According to rev-vdW-DF2, a Rh3Pt(0001) slab (P63/mmc) (4.4-Å-thick slab) has a work function Φ of 5.6 eV.
According to HSE, a Hf4CuZn(1 0 1) slab (P4/mcc) (7.9-Å-thick slab) has a calculated VBM–CBM gap of 0.0 eV.
According to rVV10, Ta4W (I4/m) has a DOS near EF (about ±0.2 eV) of 1.054 states/eV per atom.
At the GGA-PBEsol level, Rb4Cd4O2SeS3 (P1) shows a ΔHf of -1.0 eV atom⁻¹.
According to r2SCAN+rVV10, a neutral V_B center (next to 2 B, 1 Co and 7 Fe) in Fe5Co3B4 (Cm) (supercell size: 36 atoms, reference: pure elements) (remark: doubtful: it includes the strain energy of another functional's geometry) has a formation enthalpy of 1.5 eV.
At the DFT-LDA level, a Ba2HgPSb(1 0 0) slab (P21/m) (7.6-Å-thick slab) (remark: doubtful: it includes the strain energy of another functional's geometry) shows an E_surf of 0.4 J m⁻².
At the r2SCAN+SOC level, a neutral Cu-on-Pt antisite (site 1 of 4) in Pt9CuZn2 (P4/mmm) (48-atom cell) shows a DOS near EF (about ±0.4 eV) of 0.744 states/eV per atom.
According to vdW-DF2, a KBaBi(11-20) slab (P63/mmc) (12.1-Å-thick slab) (remark: doubtful: it includes the strain energy of another functional's geometry) has an E_surf of 0.4 J m⁻².
At the DFT-LDA level, Al substituting for Te in Rb2TeCl2Br4 (I4/m) (1 in 4) (remark: doubtful: it includes the strain energy of another functional's geometry) shows a substitutional energy of -2.8 eV.
According to GGA-PBEsol, GaAl2AsSb2 (Cm) has a CBM effective mass of 0.18 m_0.
According to r²SCAN, a KTlO2(11-20) slab (R-3m) (6.9-Å-thick slab) has an E_vac − E_VBM of 4.9 eV.
At the HSE level, W2CoRuCu3Ni (C2/m) shows a net magnetization of 0.5 μ_B/atom.